Within LAK on r²SCAN geometries, an In atom (neighbours O at 2.05, 2.09, 2.14, 2.18, 2.23 and 2.26 Å; nearest metal In at 3.06 Å; 2.78 Å from the defect) at interstitial H (charge +1; as a hydroxyl; nearest metals Zn at 2.5 Å, In at 2.7 Å, In at 2.8 Å, In at 2.8 Å and In at 3.4 Å) in In-Ga-Zn oxide (amorphous, 10:1:1 metal atomic ratio) (remark: such values missed their lab check, which had only other elements; a learned potential made the glass) is found to have a nuclear quadrupole interaction constant C_Q(¹¹⁵In) of 223 MHz and an asymmetry parameter η of the electric field gradient tensor of 0.44.

gaseous Cu(MeCp) (name: (methylcyclopentadienyl)copper) was studied in ωB97M-V//ωB97X-D3(BJ) (remark: not checked against measurements), where its ionization energy (adiabatic) equals 7.21 eV.

Within rev-vdW-DF2, an ordered monolayer of the amine C6H7N (R-NH2 → RNH2*, R = phenyl) on bare hexagonal La2O3(0001) (2.99 molecules per nm², 2 per cell) (remark: not checked against measurements) is found to have an energy change per molecule on reaction of the gas with the uncoated surface (negative if energy is released) of -1.00 eV and a ΔE<sub>rxn</sub> per unit area (vs uncoated surface + gas, negative if exothermic) of -3.0 eV/nm².

an H interstitial near the interface of pseudomorphic Al<sub>0.5</sub>Ga<sub>0.5</sub>N with GaN(0001) (Al<sub>0.5</sub>Ga<sub>0.5</sub>N/GaN(000-1) (N face) interface 2, 5.1 Å into the GaN, 1 N bonded at q = +1, 3 Ga bonded at q = -1) was studied in TASK (remark: one site in one model; its depth differs with its charge; the same calculation in HSE06 missed its lab check), where its E<sub>t</sub> − E<sub>v</sub> (+1/-1), GaN equals 2.47 eV.